Computed values

ScTiNiSi2 (C2/m, #12) | r2SCAN | shear modulus μ: 84.9 GPa | Young's modulus: 213 GPa | Poisson's coefficient ν: 0.26 | mass density: 4.63 g/cm3 | bulk modulus of elasticity: 145 GPa | universal anisotropic index: 0.11